Simulation summary

| formula | system | functional | remark | initial-state Ga 1s XPS shift (std. dev. over atoms) [eV] | most negative Ga 1s core-level binding-energy shift from the average (initial-state approximation) [eV] | highest initial-state Ga 1s binding energy minus the mean for the same atoms [eV] |
|---|---|---|---|---|---|---|
| amorphous Ga-Zn oxide (Ga:Zn = 1:5) | 12 Ga atoms, defect-free, quenched sample 2 | DFT (r2SCAN) | not checked against measurements; a learned potential made the glass | 0.22 | -0.43 | 0.41 |